DFT results

C13H10ClN3O3 in P-1, triclinic | r²SCAN+rVV10 | electron effective mass 6.40 m_e
SrPd2S3 in P41212 | DFT-r2SCAN | electron effective mass 0.85 m_e
C12H18Br2 in P21/c, monoclinic | r²SCAN+rVV10 | electron effective mass 1.70 m_e
LaAlGeO5 in C2/c | DFT-r2SCAN | electron effective mass 0.44 m_e
K3NaVBr6 in R-3m, rhombohedral | r²SCAN+U+rVV10 | electron effective mass 0.45 m_e
K3SbS4 in I-43m, cubic | r²SCAN+rVV10 | electron effective mass 0.83 m_e
C17H15BrO3S in P-1 | r²SCAN+rVV10 | electron effective mass 8.90 m_e
KTlO2 in R-3m, rhombohedral | DFT-r2SCAN | electron effective mass 0.33 m_e
TlSrIO6 in P-31c | DFT-r2SCAN | electron effective mass 0.45 m_e
Zn2Co3O8 in P63mc, hexagonal | r²SCAN+U | electron effective mass 11.00 m_e
C11H11Cl2N3O3 in P-1, triclinic | r²SCAN+rVV10 | electron effective mass 7.20 m_e
cubic perovskite AgNiF3 in Pm-3m | r²SCAN+U | electron effective mass 0.47 m_e
Cs2SnI5Br in I4mm, tetragonal | r²SCAN+rVV10 | electron effective mass 0.25 m_e
K4OsO6 in R-3c | DFT-r2SCAN | electron effective mass 7.90 m_e
LaAuO3 in P21/m, monoclinic | DFT-r2SCAN | electron effective mass 2.80 m_e
Rb4U3SnS12 in Im-3m, cubic | r²SCAN+rVV10 | electron effective mass 4.10 m_e
H2SO4 in P21/c, monoclinic | r²SCAN+rVV10 | electron effective mass 0.55 m_e
Nb4Co5Bi5 in I-4 | DFT-r2SCAN | electron effective mass 1.90 m_e
K2ThSeS2 in C2/m | r²SCAN+rVV10 | electron effective mass 0.93 m_e
BaCuP in P-6m2, hexagonal | DFT-r2SCAN | electron effective mass 1.30 m_e
Ba2CoSi2O7 in P-421m, tetragonal | r²SCAN+U | electron effective mass 4.80 m_e
Ca3SiO in Imma, orthorhombic | DFT-r2SCAN | electron effective mass 0.14 m_e
RaLaCuS3 in Cmcm, orthorhombic | r²SCAN+rVV10 | electron effective mass 0.62 m_e
RbGd(SeO4)2 in C2/m, monoclinic | DFT-r2SCAN | electron effective mass 0.73 m_e